Computed values

## PdBi2 (Pnnm, #58), temperature: 300
PET-MAD, anharmonic (SCPH) (on a structure that the potential relaxed and DFT didn't) results
MLIP-based SCPH lowest static phonon frequency of the superlattice at 300 K: 20 cm⁻¹
lowest cell-doubling ω_static (SCPH, 300 K, MLIP): 28 cm⁻¹
anharmonicity measure σ^A at 300 K (SCPH, MLIP): 0.25
vibrational contribution to the free energy at 300 K by SCPH with a machine-learned force field (MLFF): -67.8 meV per atom
SCPH stabilisation temperature with a machine-learned force field: 0.0 K

## Tl2MnF6 (F-43m), temperature: 300
PET-OMat, anharmonic (SCPH) (on a structure that the potential relaxed and DFT didn't) results
MLIP-based SCPH lowest static phonon frequency of the superlattice at 300 K: 27 cm⁻¹
lowest cell-doubling ω_static (SCPH, 300 K, MLIP): 35 cm⁻¹
static ω(Γ) of the lowest optical mode, if IR-active, at T = 300 K (SCPH, MLIP): 51 cm⁻¹
anharmonicity measure σ^A at 300 K (SCPH, MLIP): 0.43
vibrational contribution to the free energy at 300 K by SCPH with a machine-learned force field (MLFF): -28.6 meV per atom
SCPH stabilisation temperature with a machine-learned force field: 0.0 K

## CsYV2O7 (R3m), temperature: 300
PET-OMat, anharmonic (SCPH) (on a structure that the potential relaxed and DFT didn't) results
MLIP-based SCPH lowest static phonon frequency of the superlattice at 300 K: 24 cm⁻¹
lowest cell-doubling ω_static (SCPH, 300 K, MLIP): 24 cm⁻¹
anharmonicity measure σ^A at 300 K (SCPH, MLIP): 0.26
vibrational contribution to the free energy at 300 K by SCPH with a machine-learned force field (MLFF): 20.6 meV per atom
SCPH stabilisation temperature with a machine-learned force field: 20 K